Calculations on the reaction CF2O* → CF2* + O* on Co(0001) with rev-vdW-DF2 yield a r(O···C) of the scissile bond in the transition structure of 1.97 Å, a ν_imag of the transition state (magnitude, slab frozen) of 241 1/cm, a net QTAIM charge on the adsorbate in the transition state of -0.94 e and an E_ZPE(TS) − E_ZPE(IS) of -0.04 eV.

With HSE06 ΔSCF on r2SCAN+rVV10 geometries, we obtain for a surface Hf atom (bonded to 6 O, and to F of the adsorbate; 3.3 Å below the adsorbate-free surface's top heavy atom) beside intact adsorbed CHF3 on a-HfO2 functionalized with OH at 6.7 groups/nm² (adsorption density 0.84 nm⁻²) (remark: its lab check passed, but had no case like this; one small patch, and a learned potential made the glass; its calibration, in a metal, may not carry over; less sure for a transition metal in a compound) a Hf 4f7/2 BE (vs. E_vac of the adsorbate-free surface, one-point calibration to experiment) of 20.83 eV.

Calculations on a Ca_{Sn} center in SnZn2O4 (P4122, No. 91) with DFT-r2SCAN (remark: this charge state isn't settled) yield a net atomic charge of Ca from Bader analysis, defect charge state +1 of 1.54 e.

Calculations on the H_{i}–As_{Ge} center in Ge (at the measured lattice, charge 0, atom: Ge with 3 Ge at 2.44 to 2.46 Å and 1 As at 2.47 Å, 2.5 Å from the defect) with DFT-r2SCAN yield a ground-state Bader charge of Ge of 0.11 e and a Ge Bader charge variation ΔQ with respect to the perfect lattice of 0.11 e.

With r2SCAN on HSE06 geometries, we obtain for Sn on Ga's site next to interstitial F in InGaZnO4 (P2/m) (Ga and Zn ordered in rows, charge +1, spin 1/2, about Cs symmetry, nucleus: O with 1 Ga at 1.90 Å and 2 Zn at 1.99 Å, 2.22 Å from the atom with the most spin) an oxygen-17 quadrupole coupling constant (QCC) of -5.38 MHz and a net unpaired spin inside the atomic Voronoi polyhedron of 0.424 electrons.

Calculations on a single Ir adatom on Ta(110) under 1.5% of biaxial tension with DFT-PBEsol (remark: not checked against measurements) yield a hopping diffusion barrier E_hop along the lowest-barrier direction of 0.827 eV.

Calculations on Hf0.5Zr0.5O2 (polar orthorhombic, No. 29) doped with Y and Ta on 12.5% and 12.5% of the cation sites respectively (cell relaxed to zero stress, single Hf12Zr12Y4Ta4O64 SQS, all units switched together through Pbcm, oxygen penetrating the cation planes) with DFT (LDA) (remark: not checked against measurements) yield a ferroelectric switching energy barrier of 136.8 meV per formula unit, an energy of the polarization-reversed state with respect to the starting state, for a fixed dopant arrangement of 0.0 meV per formula unit and a Psp (half the switching charge along c) of 66.8 μC cm⁻².

With PBEsol on r2SCAN geometries, we obtain for P vacancy at the (110) antiphase boundary in InP (F-43m, No. 216) (translated along the interface relative to the ideal geometry, total charge +1) (remark: not checked against measurements) a segregation energy at the site closest to the fault plane (negative = bound) of -0.489 eV.

Calculations on one Ne atom in amorphous SiO2 (at one cell's bottleneck, in a ring of 9 Si and 9 O atoms, centred 2.22 Å from the nearest atom of the undisturbed glass, closest contact Ne to O 2.41 Å, at the transition state) with r2SCAN+rVV10 (remark: a learned potential made the glass) yield a highest harmonic eigenfrequency of the guest with the glass immobilised of 280 1/cm and a 2nd highest harmonic frequency from the guest-only partial Hessian of 130 1/cm.

Calculations on a Mo_{i} center in tetragonal perovskite TiBaO3 with DD-RSH-CAM (remark: the perfect host is probably unstable at 0 K; a lower state may be missing; less sure for a partly filled d or f shell; this method missed its lab check) yield an E(5+/4+) - E_VBM of 2.23 eV, an E_CBM - E(5+/4+) of 2.13 eV, an E(4+/3+) - E_VBM of 2.54 eV, an E_CBM - E(4+/3+) of 1.81 eV, an E(3+/2+) - E_VBM of 2.90 eV and an E_CBM - E(3+/2+) of 1.46 eV.

With rev-vdW-DF2, we obtain for the reaction CF3C(O)CCO* → CC(CF3)O* + CO* on Ir(211) (remark: not checked against measurements) a reaction energy with each species adsorbed separately of -1.22 eV.

Calculations on a free pair of neutral hydrogen and niobium atoms (lowest-lying state found, classical elastic scattering, repulsive part of the interaction, vs. relative kinetic energy) with scalar-relativistic Hartree-Fock (remark: not checked against measurements) yield a diffusion cross-section Q⁽¹⁾ at E = 100 eV of 1.11 Å², a diffusion cross-section Q⁽¹⁾ at E = 300 eV of 0.510 Å², a diffusion cross-section Q⁽¹⁾ at E = 1000 eV of 0.169 Å² and a diffusion cross-section Q⁽¹⁾ at E = 3000 eV of 0.0531 Å².

With rev-vdW-DF2, we obtain for CH2CHCHC on Al/Sc-terminated Al3Sc(111) a Bader charge on the adsorbate (net) of -2.39 e, a work function change upon adsorption at one adsorbate per 1.16 nm² of -0.13 eV and a maximum harmonic vibrational wavenumber of the adsorbate of 3068 1/cm.

With ωB97M-V//ωB97X-D3(BJ), we obtain for the gas-phase reaction CFClI2⁻ → CFI2 + Cl⁻ (remark: not checked against measurements) an energy of dissociation at 0 K of 1.28 eV.

Calculations on a surface Mo atom (bonded to H and 10 Mo, and to S of the adsorbate; 0.1 Å above the adsorbate-free surface's top heavy atom) beside reacted HexSH (split into C6H13S (on Mo) and H (on Mo)) on clean Mo(110) (adsorption density 0.89 nm⁻²) with r2SCAN+rVV10 (remark: other products may be lower) yield a bond length d(Mo-H) of 1.91 Å, a d_min(Mo–Mo) of 2.72 Å, a d_max(Mo–Mo) of 3.17 Å and a Mo–S bond length to the adsorbate of 2.58 Å.

With rev-vdW-DF2//r2SCAN+rVV10, we obtain for F2 on Si(100)(2×1) with a single NH2 and a single H on each dimer, the NH2 groups aligned on one side of the row (coverage 0.85 per nm², reacted: split into 2 × F (on Si), 1 F-F bond opened) (remark: not checked against measurements) an E_ads for reactive adsorption from the gas phase (negative if exothermic) of -7.84 eV.